Q: What does rev-vdW-DF2 give for the reaction Ru(CH2CHCHCH2)(PhEt)* → Ru(cyclo[C(CH2CH2)CHCHCHCHCH])(CH2CHCHCH2)* + H* on Ru(10-15) precovered with 11.8 H per nm² (1.69 nm² cell, PhEt: ethylbenzene) (remark: this method missed its lab check on clean surfaces' barriers; it binds differently on the clean surface)?
A: The energy of the transition state less that on the clean surface, both relative to the gas is 1.89 eV.

Q: What does RPBE//rev-vdW-DF2 give for H2_ads → 2 H_ads on Ir(211) (preadsorbed acac, 2.2 nm⁻²) (1.82 nm² cell, acac: acetylacetonate) (remark: the saddle is mainly another motion than the bond's breaking; the clean surface's value is doubtful; the clean surface's cell may differ in width)?
A: The energy of the transition state less that on the clean surface, both relative to the gas is 0.13 eV.

Q: What does optB88-vdW//rev-vdW-DF2 give for BH3* → BH2* + H* on Rh(111) at an hfac precoverage of 1.3 nm⁻² (1.57 nm² cell, hfac: hexafluoroacetylacetonate) (remark: the same calculation in rev-vdW-DF2 missed its lab check on clean surfaces' barriers; the clean surface's cell may differ in width)?
A: The energy of the transition state less that on the clean surface, both relative to the gas is -0.02 eV.

Task: estimate the RPBE//rev-vdW-DF2 result for the splitting of surface-bound CH3CH(CH3)OH into surface-bound CH3C(CH3)OH and one H adatom on Mo(110) with C6H5C2H5 preadsorbed at an areal density of 1.7 nm⁻² (1.75 nm² cell, PhEt: ethylbenzene) (remark: the search may have missed a lower arrangement of the layer; the clean surface's cell may differ in width).
Answer: energy of the transition state less that on the clean surface, both relative to the gas 0.58 eV